Sn3Cd3SSe5 (P3m1) by DFT-PBEsol -> electron effective mass 0.21 m_e
ordered Mo0.75W0.25O3 (Cm), +3% (001) biaxial strain, out-of-plane dimension fixed by r2SCAN+rVV10 (remark: doubtful) -> electron effective mass 1.31 m_e
Na3TaSe4 (I-42m), in the Na3TaS4 lattice by DFT-HSE06 -> electron effective mass 0.92 m_e
Ba2TlPCl2 (P-6m2) by MS2 -> electron effective mass 0.45 m_e
spinel ZnGa2O4, uniaxially strained by +1.6% along [001], zero transverse strain by DFT-r2SCAN -> electron effective mass 0.25 m_e
ordered Ag2Si0.5Ge0.5S3 (P1), uniaxial strain ε = +1% along [100] by DFT-PBEsol -> electron effective mass 0.15 m_e
TlGaF6 (R-3) by DFT-HSE06 -> electron effective mass 0.54 m_e
SnBiSe3 (R-3) by r2SCAN+D3(BJ) (remark: doubtful: the gap is so narrow that the bands may be inverted) -> electron effective mass 0.10 m_e
YSF (P63/mmc) by DFT-r2SCAN -> electron effective mass 0.70 m_e
Pb3O4 (Pbam), (001) in-plane biaxial strain of -0.5% by HSE12s -> electron effective mass 0.47 m_e
B3 MgSe by DFT-HSE06 -> electron effective mass 0.20 m_e
NaNbO3 (P4mm), shear strain of +1.8% between the [001] and [110] directions by DFT-r2SCAN -> electron effective mass 0.49 m_e